Calculated properties

Bi3I3O2S [P4mm, tetragonal] by r²SCAN+rVV10 => net magnetic moment 0.00 μB per atom
MoO2Cl2·H2O [Pmn21, orthorhombic] by r²SCAN+rVV10 => density 3.00 g/cm³, energy above competing phases -5 meV/atom, cohesive energy 4.18 eV/atom
BaPb2Tl2 [I4/mmm, tetragonal] by r2SCAN meta-GGA => width of the hyperbolic range of photon energy 0.00 eV, chroma C* 5, lightness L* 79, redness a* 2, yellowness b* -5, least plasma energy over polarisations 3.49 eV
zirconium oxide sulfide [Pnma, orthorhombic] by r²SCAN+rVV10 => net magnetic moment 0.00 μB per atom
Br3CdNdO [R-3m, rhombohedral] by r²SCAN+rVV10 (remark: 4f moments left out) => net magnetic moment 0.00 μB per atom
CuLiPt [Cmmm, orthorhombic] by GGA-PBE => density 11.12 g/cm³, energy above competing phases 67 meV/atom, cohesive energy 3.90 eV/atom, states at Fermi level 0.38 per eV per atom
Bi3KTeTi3 [Fmmm, orthorhombic] by r2SCAN meta-GGA => ratio of the middle to the lowest plasma frequency 8.6
K2NiP [P-6m2, hexagonal] by r²SCAN+rVV10, from the Fermi surface => mean plasma frequency 3.46 eV
lithium hexafluoroarsenate(V) [R-3, rhombohedral] by r2SCAN meta-GGA => ratio of the lattice thermal conductivity in r2SCAN at 300 K in the best direction to that in the worst 1.1, lattice thermal conductivity in r2SCAN at 300 K in the worst direction 1.87 W/(m K), mean width of the phonons, as a share of their frequency, in r2SCAN at 300 K 6.9 %, lattice thermal conductivity in its best direction at 300 K by the Boltzmann equation in r2SCAN 2.04 W/(m K), free path beyond which half of the heat is carried at 300 K by the Boltzmann equation in r2SCAN 8.6 nm, mean lattice thermal conductivity with one isotope of each element at 300 K by the Boltzmann equation in r2SCAN 1.93 W/(m K)
SrGaSiH [P-3m1] by an independent-particle absorption spectrum (r²SCAN+D3, shifted to HSE06's gap) => electronic permittivity by independent particles 13.00, absorption coefficient at 1310 nm 2.41 per μm, spread of the onset of absorption between polarisations 0.02 eV, calculated height of the onset of absorption above the band gap 0.20 eV
antimony(III) iodide [P63/mmc, hexagonal] by r²SCAN+D4 => mean electron effective mass 1.30 electron masses
CCl2Lu2 [R-3m, rhombohedral] by HSE06 hybrid DFT => calculated least direct gap 1.85 eV